DFT results

- PbPd2O3 in Cmmm: r2SCAN meta-GGA density of states within about 0.2 eV of the Fermi level 0.534 states/eV per atom